Calculated properties

PBEsol run on PtNi (Pmmn), -1% uniaxial strain along [001] (remark: doubtful) finished: mean magnitude of the group velocity on the Fermi surface = 2.552 10⁵ m/s
LDA run on Cu-Ni compound CuNi (#51) (remark: doubtful) finished: mean magnitude of the group velocity on the Fermi surface = 1.963 10⁵ m/s
r2SCAN+D4 run on Mg-Au-Ga compound MgAu₂Ga (#225), +2.4% biaxial strain in the (001) plane (remark: doubtful) finished: mean magnitude of the group velocity on the Fermi surface = 11.43 10⁵ m/s
AM05 run on anti-CdI2-type tantalum hemicarbide (remark: doubtful) finished: mean magnitude of the group velocity on the Fermi surface = 4.104 10⁵ m/s